Calculated properties

At the DD-PBE0 on HSE06 geometries level, a substitutional Y impurity at the Al site paired with a native N interstitial in wurtzite AlN (charge +1, spin 1, about C1 symmetry, nucleus: Al with 5 N at 1.85 to 2.30 Å, 2.3 Å from the atom with the most spin) (remark: the isotropic part lacks core polarization) shows an isotropic component of the aluminum-27 hyperfine interaction of 4.72 MHz and a b(²⁷Al) = (A_∥ − A_iso)/2 of 2.27 MHz.